Simulation summary

r²SCAN+rVV10 predicts that Y-doped polar orthorhombic HfO₂ (Pca2₁) with Y on 6.25% of cation sites and charge-compensating vacancies on 1.56% of O sites (in-plane lattice fixed to the polar phase's (111) plane at +2% biaxial strain, most stable orientation of this phase, one Hf₃₀Y₂O₆₃ special quasirandom structure) (remark: not checked against measurements) has a shortest edge length of the pseudo-cubic unit cell of 5.077 angstrom, a middle pseudocubic lattice parameter of 5.107 angstrom and a longest pseudocubic axis of 5.287 angstrom. DFT (LDA) gives Pbca Hf₀.₅Zr₀.₅O₂ with 3.12% Si cation-site substitution and 3.12% uncompensated O-site vacancies (fully relaxed Zr₁₆Hf₁₅SiO₆₂ supercell, one special quasi-random structure) (remark: not checked against measurements; an electronic state is unsure) a shortest edge length of the pseudo-cubic unit cell of 4.962 angstrom, a middle pseudocubic lattice parameter of 4.983 angstrom and a longest pseudocubic axis of 5.198 angstrom. DFT-r2SCAN gives In-doped antipolar orthorhombic Pbca ZrO₂ with 6.25% In on the cation sites and 1.56% charge-compensating O vacancies on the O sites (in-plane lattice fixed to the polar phase's (111) plane at 0% biaxial strain, most stable orientation of this phase, one Zr₃₀In₂O₆₃ special quasirandom structure) (remark: not checked against measurements) a shortest edge length of the pseudo-cubic unit cell of 5.057 angstrom, a middle pseudocubic lattice parameter of 5.126 angstrom and a longest pseudocubic axis of 5.271 angstrom. DFT-PBEsol predicts that polar orthorhombic (Pca21) Hf0.5Zr0.5O2 (clamped to the polar phase's (101) plane at +3% biaxial strain, in its own lowest orientation, one quasi-random Hf16Zr16O64 cell) (remark: not checked against measurements) has a shortest edge length of the pseudo-cubic unit cell of 5.066 angstrom, a middle pseudocubic lattice parameter of 5.185 angstrom and a longest pseudocubic axis of 5.261 angstrom. DFT-PBEsol predicts that antipolar orthorhombic (Pbca) HfO2 with La on 6.25% of the cation sites and compensating vacancies on 1.56% of the O sites (clamped to the polar phase's (111) plane at 0% biaxial strain, in its own lowest orientation, one quasi-random Hf30La2O63 cell) (remark: not checked against measurements) has a shortest edge length of the pseudo-cubic unit cell of 5.023 angstrom, a middle pseudocubic lattice parameter of 5.085 angstrom and a longest pseudocubic axis of 5.249 angstrom. DFT-r2SCAN gives Sr/Nb co-substituted ZrO₂ (monoclinic, P21/c) with cation fractions of 6.25% and 12.5%, respectively (fully relaxed Zr₂₆Nb₄Sr₂O₆₄ supercell, one special quasi-random structure) (remark: not checked against measurements) a shortest edge length of the pseudo-cubic unit cell of 5.169 angstrom, a middle pseudocubic lattice parameter of 5.240 angstrom and a longest pseudocubic axis of 5.325 angstrom. DFT-PBEsol gives non-polar orthorhombic (Pbcn) Hf0.5Zr0.5O2 with N on 3.12% of the anion sites and F on 3.12% of the anion sites (fully relaxed Hf₁₆Zr₁₆O₆₀N₂F₂ supercell, one special quasi-random structure) (remark: not checked against measurements) a shortest edge length of the pseudo-cubic unit cell of 4.971 angstrom, a middle pseudocubic lattice parameter of 5.195 angstrom and a longest pseudocubic axis of 5.662 angstrom. r²SCAN+rVV10 gives Ca-doped polar orthorhombic HfO₂ (Pca2₁) with Ca on 6.25% of cation sites and charge-compensating vacancies on 3.12% of O sites (in-plane lattice fixed to the polar phase's (111) plane at +2% biaxial strain, most stable orientation of this phase, one Hf₃₀Ca₂O₆₂ special quasirandom structure) (remark: not checked against measurements) a shortest edge length of the pseudo-cubic unit cell of 5.065 angstrom, a middle pseudocubic lattice parameter of 5.117 angstrom and a longest pseudocubic axis of 5.279 angstrom.